Task: estimate the PET-MAD-S 1.6 (machine-learned potential) result for Ta3IrRh2 (P4/mmm).
Answer: lowest zone-center optical phonon frequency (negative if imaginary) 57.24 cm-1